Ni14Zr2Si3 in R-3m
functional: r²SCAN
interband ε2 (3 eV): 11
interband ε2 (5 eV): 7.5

C3H5F5N2O2V2 in P21
functional: r²SCAN+rVV10
electrons per atom (filled shells, N 2p): 3.1
band centre from the valence band top (filled shells, N 2p): -6.58 eV
electrons per atom (filled shells, H 1s): 0.5
band centre from the valence band top (filled shells, H 1s): -7.67 eV
electrons per atom (filled shells, F 2p): 5.6
band centre from the valence band top (filled shells, F 2p): -5.35 eV